Calculated properties

- γ-titanium aluminide, Ta incorporated on the Ti sublattice, 1/16 substitution: HSE06 hybrid DFT average DOS within approximately ±0.4 eV of the Fermi level 0.575 states/eV per atom
- scandium disilicide (ScSi2) (C2/c), W incorporated on the Sc sublattice, 1/16 substitution: MS-B86bl average DOS within approximately ±0.4 eV of the Fermi level 0.344 states/eV per atom